compound, case, theory, remark, result
perovskite SrZrO3 with 1 La for Sr and 1 Na for Sr in 8 formula units, "lowest arrangement found, stress-free, space group Pm", DFT-LDA, not checked against measurements, calculated bandgap energy 3.88 eV
C-doped tetragonal (P42/nmc) Hf₀.₅Zr₀.₅O₂ with C on 1.56% of anion sites and charge-compensating O vacancies on 1.56% of O sites, "cell and ions relaxed to zero stress, single Hf₁₆Zr₁₆CO₆₂ SQS cell", GGA-PBEsol, not checked against measurements, calculated bandgap energy (counting any defect levels) 2.84 eV
rutile TiO2 with 1 S for O in 16 formula units, "stress-free, space group Fmm2", DD-PBE0 on r2SCAN+rVV10 geometries, not checked against measurements; the rutile cell can't hold a distortion that may lower it, calculated bandgap energy 2.23 eV
"Hf₀.₇₅Zr₀.₂₅O₂:Sc (Pca2₁, 12.5% cation-site substitution, 3.12% of O sites vacant for charge balance)", "0 GPa, one Hf₂₁Zr₇Sc₄O₆₂ quasirandom supercell, spatially uniform +P to −P switching, cross-plane oxygen motion through Pbcm", HSE06 on r2SCAN+rVV10 geometries, -, calculated bandgap energy (at the transition state) 4.65 eV
zinc blende GaN co-doped with 25% Be and 25% Sn on the cation sites, "cell and ions relaxed to zero stress, single Ga₂₄Be₁₂Sn₁₂N₄₈ SQS cell", GGA-PBEsol, the same calculation in HSE06 missed its lab check, calculated bandgap energy (counting any defect levels) 1.04 eV
polar o-ZrO₂ co-doped on the cation sublattice with Ga (9.38%) and V (9.38%), "cell and ions relaxed to zero stress, single Zr₂₆Ga₃V₃O₆₄ SQS cell", HSE06 on r2SCAN+rVV10 geometries, not checked against measurements; the polar phase is strongly distorted, calculated bandgap energy (counting any defect levels) 3.39 eV
Ca-doped wurtzite ZnS with Ca on 8.33% of cation sites, "cell and ions relaxed to zero stress, single Zn₄₄Ca₄S₄₈ SQS cell", GGA-PBEsol, the same calculation in HSE06 missed its lab check, calculated bandgap energy (counting any defect levels) 2.18 eV
"Hf₀.₅Zr₀.₅O₂:Tb (Pca2₁, 18.8% cation-site substitution, 4.69% of O sites vacant for charge balance)", "0 GPa, one Hf₁₃Zr₁₃Tb₆O₆₁ quasirandom supercell, spatially uniform +P to −P switching, cross-plane oxygen motion through Pbcm", HSE06 on r2SCAN+rVV10 geometries, the polar phase is strongly distorted; a more distorted form of the stress-free polar phase is lower; 4f levels left out, calculated bandgap energy (at the transition state) 4.96 eV
polar o-Hf₀.₅Zr₀.₅O₂ co-doped on the cation sublattice with Zn (6.25%) and W (6.25%), "zero stress, single Hf₁₄Zr₁₄Zn₂W₂O₆₄ SQS, homogeneous polarization switching via the tetragonal phase", HSE06 on r2SCAN+rVV10 geometries, -, calculated bandgap energy (at the transition state) 4.20 eV
zinc blende ZnO with S on 8.33% of the anion sites, unstrained Zn₄₈O₄₄S₄ supercell, r2SCAN+rVV10, the same calculation in HSE06 missed its lab check, calculated bandgap energy (counting any defect levels) 1.08 eV
GaSe-supported ZrSSe layer (S-Zr-Se bottom to top) in AbbA BaC registry, "sites labeled bottom to top, uppercase for anions and lowercase for cations, strained to the same lattice parameter", HSE06 on r2SCAN+rVV10 geometries, not checked against measurements, calculated bandgap energy 1.30 eV
"antipolar o-ZrO₂ (001) film (Pbca, freestanding, 2 cation layers thick)", "indexed with a = 10.1 Å, b = 5.3 Å, c = 5.1 Å, no adsorbates", HSE06 on r2SCAN+rVV10 geometries, "not checked against measurements; the film left that phase as it relaxed, and what it became depends on the search; the k-mesh can miss a band edge", calculated bandgap energy (counting any surface states) 6.08 eV
"HfO₂:Ba (Pca2₁, 6.25% cation-site substitution, 3.12% of O sites vacant for charge balance)", "(111) thin film, in-plane biaxial strain 0%, one Hf₃₀Ba₂O₆₂ quasirandom supercell, homogeneous ferroelectric switching along the Pbcm path in which O²⁻ penetrates the cation planes", HSE06 on r2SCAN+rVV10 geometries, -, calculated bandgap energy (at the transition state) 5.11 eV
Cd-doped wurtzite ZnS with Cd on 50% of cation sites, "fully relaxed, one Zn₂₄Cd₂₄S₄₈ SQS, lowest unconstrained polarization switching pathway found for 48 f.u.", HSE06 on r2SCAN+rVV10 geometries, -, calculated bandgap energy (at the transition state) 2.69 eV
"HfO₂:Y (Pca2₁, 6.25% cation-site substitution, 1.56% of O sites vacant for charge balance)", "(111)-oriented film at -1% biaxial strain, single Hf₃₀Y₂O₆₃ special quasirandom structure", r2SCAN+rVV10, not checked against measurements, calculated bandgap energy (counting any defect levels) 3.80 eV
wurtzite-type AlN with zinc substituted on 16.7% and zirconium on 16.7% of the cation sites, "(0001) film, in-plane biaxial strain +1%, a single quasi-random Al₃₂Zn₈Zr₈N₄₈ configuration, best (lowest) unconstrained path found for reversing P in 48 f.u.", HSE06 on r2SCAN+rVV10 geometries, -, calculated bandgap energy (at the transition state) 2.74 eV